Simulation summary

## Cd3ZnSe4 (R-3m, no. 166)
PET-OMat-S (machine-learned potential) results
ΔE_f: -0.5 eV atom⁻¹

## AuPd (P4/mmm, no. 123), lattice fixed to that of AuCu
DFT-PBE results
D(E) averaged from about 0.2 eV below to about 0.2 eV above E_F: 0.734 states/eV per atom
Voigt–Reuss–Hill shear modulus: 43.50 GPa
Young's modulus E in the Hill approximation: 123.6 GPa
stiffness matrix element C11: 300.7 GPa
stiffness matrix element C12: 215.7 GPa
stiffness matrix element C13: 260.1 GPa